First-principles data

Task: estimate the r2SCAN meta-GGA result for Sc2HfIn (No. 123).
Answer: a-axis lattice constant 3.292 Å, length of lattice vector c 8.410 Å, ρ_calc 6.983 g/cm3, mean nearest-neighbour distance 3.121 Å and shortest nearest-neighbor distance 3.106 Å

Task: estimate the HSE06 hybrid DFT result for the (100) surface of MoAs2 (Cmc21) (9.7 Å film).
Answer: mean density of states in a window of roughly ±0.2 eV centred on E_F 0.344 states/eV per atom

Task: estimate the HSE06 hybrid DFT result for Zr substituting for Sc (11-fold site) in Sc6RuP2 (P31m) (1 in 18).
Answer: mean density of states in a window of roughly ±0.4 eV centred on E_F 0.564 states/eV per atom

Task: estimate the AM05 result for the (11-20) Co2AuCu3Sn6 surface (No. 149) (7.0 Å film).
Answer: calculated bandgap 0.0 eV

Task: estimate the DFT (PBEsol) result for ScTiTaO6 (No. 102).
Answer: direction-averaged hole mass m_h (harmonic mean) 2.227 m_0, isotropic shear modulus μ (Hill approximation) 100.4 GPa, Young's modulus (Voigt–Reuss–Hill average) 260.8 GPa, elastic constant C11 271.8 GPa and elastic constant C12 190.4 GPa

Q: What does HSE06 hybrid DFT give for O-site S (S_{O}) (site 3 of 3) in Hf3VO8 (No. 12) (1 in 32)?
A: The calculated widest band gap in the vicinity of the Fermi level is 2.765 eV, the calculated energy gap between occupied and unoccupied states is 2.765 eV, the net μ_spin per cell is 4 Bohr magnetons and the largest local magnetic moment (spin contribution) is 0.872 Bohr magnetons.

Q: What does rMS-RPBEl give for Ag-site In (In_{Ag}) in Ba4Rh2Ag (No. 122) (1 in 4) (remark: doubtful: it includes the strain energy of another functional's geometry)?
A: The substitutional energy is 0.3 eV.

Q: What does DFT (PBEsol) give for the (110) Hf3MoRu2 surface (No. 123) (11.4 Å film)?
A: The mean density of states in a window of roughly ±0.2 eV centred on E_F is 0.972 states/eV per atom.

Task: estimate the DFT-LDA result for Zr2Co2Al (No. 71).
Answer: mean density of states in a window of roughly ±0.2 eV centred on E_F 0.958 states/eV per atom

Task: estimate the r2SCAN meta-GGA result for Ti-site Na (Na_{Ti}) (15-fold site) in hexagonal Ti5Si3 (1 in 20).
Answer: a-axis lattice constant 7.460 Å, length of lattice vector c 5.164 Å, ⟨d_NN⟩ (dopant site, 15-fold coordination) 3.065 Å and ΔV_atom/V_atom 1.516 %

Task: estimate the r²SCAN+D3(BJ)-ATM result for a neutral missing As atom (V_{As}) (site 3 of 3) in Al7P2As3Sb2 (No. 160) (56-atom cell, from the pure elements).
Answer: formation energy 4.5 eV

Task: estimate the WC result for the (100) TiNbGe surface (No. 129) (10.8 Å film) (remark: doubtful: it includes the strain energy of another functional's geometry).
Answer: surface formation energy 2.4 J/m²

Task: estimate the DFT-LDA result for the (110) surface of Nb2Co2GaSb (I-42d) (4.1 Å film).
Answer: E_vac − E_F 4.2 eV

Task: estimate the r2SCAN meta-GGA result for LiSbS (No. 11).
Answer: calculated bandgap 0.0 eV

Q: What does DFT-LDA give for a neutral missing Ru atom (V_{Ru}) in RuAgO3 (No. 47) (30-atom cell, from the pure elements) (remark: doubtful: it includes the strain energy of another functional's geometry)?
A: The formation energy is 4.2 eV.

Task: estimate the DFT (PBEsol) result for the (110) Cd2SPo surface (No. 122) (8.9 Å film).
Answer: IP 5.3 eV